At the r2SCAN meta-GGA level, PbY$_2$O$_5$ (space group Pnma) shows a formation energy per atom of -2.7 eV/atom. According to HSE06 hybrid DFT, Ac$_2$S$_3$ (actinium sulfide) (space group Pnma) has a formation energy per atom of -2.4 eV/atom. At the r2SCAN meta-GGA level, SrSn$_3$Nb$_8$O$_{24}$ (space group P1) shows a formation energy per atom of -2.7 eV/atom. At the r2SCAN meta-GGA level, Zr5TiNi6BAs5 (space group P21/m) shows a formation energy per atom of -0.9 eV/atom. According to r2SCAN+U+rVV10, CuS$_4$O$_{13}$ (space group C2/c) has a formation energy per atom of -1.2 eV/atom. According to r2SCAN+D4, Pt$_3$AuBi$_5$Te$_3$ (space group P3m1) has a formation energy per atom of -0.3 eV/atom. According to r2SCAN+rVV10, ordered Ba$_{0.5}$Ca$_{0.5}$Te (space group P$\bar{3}$m1) has a formation energy per atom of -2.0 eV/atom. According to r2SCAN meta-GGA, NiCuGa$_3$ (space group P3m1) has a formation energy per atom of -0.3 eV/atom. According to r2SCAN meta-GGA, Na$_3$V(SO$_4$)$_3$ (space group R3c) has a formation energy per atom of -1.9 eV/atom. At the HSE06 hybrid DFT level, Ni$_5$Nb$_4$O$_{15}$ (space group P$\bar{3}$) shows a formation energy per atom of -2.2 eV/atom. According to r2SCAN+rVV10, Cs$_{12}$Ag$_5$BiCuV$_5$Te$_{20}$Se$_4$ (space group F222) has a formation energy per atom of -0.7 eV/atom. At the r2SCAN meta-GGA level, Nb$_4$Cu$_3$Hg$_2$ (space group I4/mmm) shows a formation energy per atom of 0.2 eV/atom. According to r2SCAN meta-GGA, ZrRu2Si2 (space group Pbca) (no spin) has a formation energy per atom of -0.8 eV/atom. At the r2SCAN meta-GGA level, LuZrCo$_2$Si$_2$ (space group P2$_1$/m) shows a formation energy per atom of -0.8 eV/atom. At the r2SCAN meta-GGA level, LuZrN$_2$ (space group R$\bar{3}$m) shows a formation energy per atom of -2.0 eV/atom. According to r2SCAN meta-GGA, Ca4Ni3Rh3Ga2 (space group R-3m) has a formation energy per atom of -0.4 eV/atom.